According to HSE, a (100)-oriented film of Co2YBGe (thickness ≈ 7 Å, indices referred to the ordered cell, Pt substituted for the outermost Co) has a near-Fermi-level density of states (DOS, window half-width ≈ 0.2 eV) of 0.267 states/eV per atom.
At the HSE level, the (001) surface of Co8Cu (I4/mmm) (7.0 Å film) (remark: doubtful: the cells may be in different spin or electronic states, so their differences needn't come from the stated change) shows a near-Fermi-level density of states (DOS, window half-width ≈ 0.2 eV) of 0.171 states/eV per atom, a spin polarization near the Fermi level of 26.82 % and a largest atomic spin magnetic moment of 2.288 μB.
According to LDA, the (11-20) surface of La2PdCuGe2 (P-6m2) (6.4 Å film) has a near-Fermi-level density of states (DOS, window half-width ≈ 0.2 eV) of 0.823 states/eV per atom.
According to HSEsol, the (100) InAg8 surface (I4/mmm, tetragonal) (13.0 Å thin film) has a near-Fermi-level density of states (DOS, window half-width ≈ 0.2 eV) of 0.255 states/eV per atom.